Crystal	Symmetry	Theory	Remark	Result
RbLi2Bi	Pmmn	WC	-	highest Γ-point phonon frequency of the simulation cell 384.4 cm-1
Li3SO4F	P-43m	DFT-PBEsol	-	highest Γ-point phonon frequency of the simulation cell 1114 cm-1
monoclinic CdHg2SeTe3Zn	Cm	optB88-vdW	-	highest Γ-point phonon frequency of the simulation cell 184.5 cm-1
cubic BaO3Ta	Pm-3m	DFT-r2SCAN	-	highest Γ-point phonon frequency of the simulation cell 712.6 cm-1; Poisson's ratio (Voigt–Reuss–Hill average) 0.283; polycrystalline P-wave velocity 6.097 km s⁻¹; transverse sound velocity vt of the polycrystalline aggregate 3.355 km s⁻¹; ΘD (elastic) 464.9 K
monoclinic Mo5Ta	P2/m	PET-MAD-S 1.6 (machine-learned potential)	-	highest Γ-point phonon frequency of the simulation cell 229.9 cm-1
stannite Cu2GeSe4Zn	-	PET-OMat-S (machine-learned potential)	-	highest Γ-point phonon frequency of the simulation cell 258.8 cm-1
monoclinic BiIn6Pt3	Cm	PET-OMat-S (machine-learned potential)	-	highest Γ-point phonon frequency of the simulation cell 198.8 cm-1
InGaAs2	Cmmm	DFT-PBEsol	-	highest Γ-point phonon frequency of the simulation cell 260.3 cm-1; energy of mixing ΔE_mix (reference states: InAs and GaAs, both in space group P42/mnm) 12.29 meV/atom
Cs2MgPbSe2S2	C2	DFT-HSE06	-	highest Γ-point phonon frequency of the simulation cell 315.7 cm-1; energy of mixing ΔE_mix (reference states: Cs2MgPbSe4 and Cs2MgPbS4, both in space group I-42m) 3.825 meV/atom
tetragonal F2Ra2Se	I4/mmm	PET-MAD-S 1.6 (machine-learned potential)	-	highest Γ-point phonon frequency of the simulation cell 243.0 cm-1
rhombohedral BiLa3Ru	R3m	PET-OMat-S (machine-learned potential)	-	highest Γ-point phonon frequency of the simulation cell 200.0 cm-1
orthorhombic AlGa3Ge2Rb4Si2	Imm2	DFT-PBEsol	doubtful: differences from other cells or methods may come from unequal k-meshes, smearings or other settings	highest Γ-point phonon frequency of the simulation cell 427.6 cm-1
monoclinic ordered Sn0.5Ge0.5O	P21	DFT (LDA)	-	highest Γ-point phonon frequency of the simulation cell 500.3 cm-1; energy of mixing ΔE_mix (reference states: SnO and GeO, both in space group P213) -6.076 meV/atom
triclinic Al2Ga2S3Se2Te	P1	DFT-PBEsol	-	highest Γ-point phonon frequency of the simulation cell 476.0 cm-1; energy of mixing ΔE_mix (reference states: GaAlS2Se and GaAlTe2Se, both in space group Cm) 12.94 meV/atom
orthorhombic ordered Al0.25Ga0.75N	Amm2	DFT-HSE06	-	highest Γ-point phonon frequency of the simulation cell 780.3 cm-1; energy of mixing ΔE_mix (reference states: GaN and AlN, both in space group P42/mnm) 4.922 meV/atom
monoclinic Ag3GaIn2S6	C2/m	DFT-r2SCAN	-	highest Γ-point phonon frequency of the simulation cell 384.1 cm-1; energy of mixing ΔE_mix (reference states: AgGaS2 and AgInS2, both in space group R-3m) 7.295 meV/atom
tetragonal CaO8SrW2	I-4	r2SCAN+D3(BJ)	-	highest Γ-point phonon frequency of the simulation cell 935.3 cm-1; energy of mixing ΔE_mix (reference states: SrWO4 and CaWO4, both in space group I41/a) 8.695 meV/atom
cubic ordered Mo0.75W0.25	Pm-3n	PET-OMat-S (machine-learned potential)	-	highest Γ-point phonon frequency of the simulation cell 256.1 cm-1
trigonal Ca3Nb2O9Sr	P-3m1	DFT-r2SCAN	-	highest Γ-point phonon frequency of the simulation cell 886.1 cm-1
cubic In2Ni	Fm-3m	DFT-PBEsol	-	highest Γ-point phonon frequency of the simulation cell 199.8 cm-1
trigonal As3Cl4PTe4	P3m1	PET-MAD-S 1.6+D3(BJ) (machine-learned potential)	-	highest Γ-point phonon frequency of the simulation cell 289.0 cm-1; energy of mixing ΔE_mix (reference states: TeAsCl and TePCl, both in space group P3m1) -6.159 meV/atom
tetragonal Ge2SeTeZr2	P4mm	DFT-r2SCAN	-	highest Γ-point phonon frequency of the simulation cell 245.4 cm-1
tetragonal Bi2KMg2Rb	P4mm	PET-MAD-S 1.6 (machine-learned potential)	-	highest Γ-point phonon frequency of the simulation cell 257.3 cm-1; energy of mixing ΔE_mix (reference states: RbMgBi and KMgBi, both in space group P4/nmm) 2.001 meV/atom
Ca2H3Cl	P-3m1	DFT-r2SCAN	-	highest Γ-point phonon frequency of the simulation cell 1173 cm-1